According to DFT-PBEsol, the (100) face of orthorhombic ordered Cd$_{0.2}$Hg$_{0.8}$Te [Imm2, no. 44] (film 9.2 angstroms in thickness) has an ionisation energy of 4.95 eV.

According to rVV10, an ultrathin sheet of monoclinic Hf1 S6 Sn1 Ti1 [Cm, no. 8] (3-layer slab) (remark: doubtful) has an ionisation energy of 6.60 eV.

At the DFT-r2SCAN level, the (110) surface of HC2N3 [Cmc21] (3.9 Å film) shows an ionisation energy of 6.64 eV.

According to DFT-HSE06, the (010) surface of La2SnO5 [Pbam] (9.7 Å film) has an ionisation energy of 5.21 eV.